First-principles data

| compound | symmetry | system | method | remark | result |
|---|---|---|---|---|---|
| SrLaAu₃(001) surface | Cmcm | slab thickness = 4.6 Å | HSE06 | - | electron work function 3.46 eV |
| TiWO₅(010) surface | Cm | slab thickness = 9.4 Å | MS0 | - | E_vac − E_CBM 5.22 eV |
| RhSi₂ | C2/m | Au on the Rh site (site 2 of 2), 1 of 12 replaced | r2SCAN | - | substitutional energy 2.05 eV |
| Mg₄Zn₄S₅Te₃ | P3m1 | Bi on the Te site (site 3 of 3), 1 of 9 replaced | BEEF-vdW | doubtful: it includes the strain energy of another functional's geometry | substitutional energy 2.28 eV |
| NaFeSO4F | P-1 | Se substituting for O (site 4 of 4), 1 in 16 | HSE06 | - | computed largest spacing between adjacent energy levels near the Fermi level 3.853 eV; computed energy of the lowest unoccupied state relative to the highest occupied state 3.853 eV; net spin magnetization integrated over the cell 0.000 μ_B; maximum spin magnetic moment on a single atom 3.556 μ_B |
| Ti₈Zn(001) surface | I4/mmm | slab thickness = 3.9 Å | HSE06 | - | computed direct gap Eg,dir 0.256 eV |
| Ba₂Sb₃AsP₂ | P1 | - | PET-OMAD-S (machine-learned potential) | - | average volume per atom 29.8 Å³/atom |
| HfIrCoAl(110) surface | F4̄3m | slab thickness = 6.5 Å | HISS | - | total magnetic moment per atom 0.27 Bohr magnetons per atom |
| Mg2Co2Ge | C2/m | Si substituting for Ge, 1 in 6 | PBEsol | doubtful | net spin magnetization integrated over the cell 0.000 μ_B; maximum spin magnetic moment on a single atom 0.000 μ_B |
| BaSrNiBiO₆ | I4̄m2 | - | PBEsol | - | average volume per atom 13.1 Å³/atom |
| IrBiP | P21/c | (010) surface, 9.4 Å film | r2SCAN | - | average nearest-neighbour interatomic distance 2.414 angstrom; vertical distance between the film's topmost and bottommost nuclei 8.176 angstrom; shortest interatomic distance 2.223 angstrom |
| MgHgZn₂Te₄ | P3m1 | neutral Mg vacancy defect, 32-atom supercell | DD-PBE0 | doubtful: the moment doesn't fit the electron count, so bands are partly filled on this k-mesh | computed largest spacing between adjacent energy levels near the Fermi level 0.926 eV; computed energy of the lowest unoccupied state relative to the highest occupied state 0.000 eV; net spin magnetization integrated over the cell 1 μ_B; maximum spin magnetic moment on a single atom 0.241 μ_B |
| Zn₄S₃Se | Pmc2₁ | B on the Zn site (site 2 of 4), 1 of 16 replaced | SevenNet-0 (machine-learned potential) | - | substitutional energy 2.30 eV |
| U4ReOsAl6 | P-3m1 | (10-10) surface, 4.5 Å film | rVV10 | doubtful: the cells may differ in a second way, such as a distortion that only some of them made, so their differences needn't come from the stated change | total magnetic moment per atom 0.45 Bohr magnetons per atom |
| Sr₃HfFe₂O₉ | P3̄m1 | - | SCAN+rVV10 | doubtful: it includes the strain energy of another functional's geometry | E_f -2.84 eV per atom |
| InGeGaTe₃ | P3m1 | - | MACE-MPA-0 (machine-learned potential) | - | E_f -0.22 eV per atom |
| YIrGa(001) surface | Pnma | slab thickness = 3.8 Å | LDA | doubtful: it includes the strain energy of another functional's geometry | surface energy σ 1.66 J m-2 |
| Cu₂TlAlS₄ | I4̄ | - | r2SCAN | - | calculated density 5.001 g cm⁻³; average nearest-neighbour interatomic distance 2.319 angstrom; lattice parameter along the a axis 5.449 angstrom; c lattice constant 10.89 angstrom; avg. distance from Cu to its 4 NNs 2.311 angstrom |
| ScNiZnAl | Imm2 | - | vdW-DF2 | - | mean density of states in a window of roughly ±0.4 eV centred on EF 0.516 states/eV per atom |
| Nb₅Se₄ | I4/m | Y on the Nb site (7-fold site), 1 of 15 replaced | MACE-MPA-0 (machine-learned potential) | - | substitutional energy -0.63 eV |
| Ba₂AlTaO₆ (barium aluminum tantalate) | R3̄m | Cd on the Al site (site 1 of 2), 1 of 4 replaced | PBEsol | - | net spin magnetization integrated over the cell 0.955 μ_B; maximum spin magnetic moment on a single atom 0.133 μ_B |
| Ni₃GeSi₂ | - | thin (001)-oriented layer, t_film ≈ 8 Å, surface ∥ parent {101}_tet | optB88-vdW | - | mean density of states in a window of roughly ±0.2 eV centred on EF 0.514 states/eV per atom |
| LaPd2Sb2 | Cmme | Hf substituting for La, 1 in 6 | rev-vdW-DF2 | doubtful: it includes the strain energy of another functional's geometry | substitutional energy 3.28 eV |
| InGaBi₂(110) surface | C2/m | slab thickness = 12.8 Å | HSE12s | - | electron work function 4.09 eV |
| CaMgP | I4/mmm | - | PBEsol | - | computed energy band gap 0.00 eV |
| SrMgPdSi₂ | I4̄m2 | - | SevenNet-0 (machine-learned potential) | - | stiffness matrix element C44 30.63 GPa; Poisson's ratio νH in the Hill approximation 0.340; polycrystalline longitudinal sound velocity 4.859 km s⁻¹; shear sound speed (polycrystalline) 2.393 km s⁻¹; θD^el 293.5 K |
| InAu₂Bi | Pmmn | neutral In vacancy defect, relative to the pure elements, supercell of 32 atoms | MACE-MPA-0 (machine-learned potential) | - | formation energy E_f 1.33 eV |
| A15 V₃Sn | - | Pd on the Sn site, 1 of 8 replaced | AM05 | doubtful: it includes the strain energy of another functional's geometry | substitutional energy 0.13 eV |
| BaLiCdGa₂ | C2 | - | PBEsol | - | mean density of states in a window of roughly ±0.4 eV centred on EF 0.595 states/eV per atom |
| WTe₂ (tungsten(IV) telluride) | - | Se on the Te site in a sheet, doped with 12.5% selenium | HISS+SOC | doubtful | E_vac − E_CBM 3.62 eV |
| In₃GaAl₈As₁₂ | Cm | - | SCAN | doubtful: it includes the strain energy of another functional's geometry | formation energy referenced to the Imm2 phases of InAl₂As₃ and GaAl₂As₃ 2.243 meV per atom |
| Ru₃Co₃Ni₂ | Pmm2 | - | PBEsol+DMFT | - | largest persistent d-electron local moment in the paramagnet 0.774 μ_B; largest unscreened (instantaneous) d-shell local moment 1.625 μ_B; mass enhancement m*/m 1.853 |